First-principles data

r²SCAN predicts that BiPd [P2_1/c, no. 14] has a shortest Pd–X distance (X any atom) of 2.851 angstrom.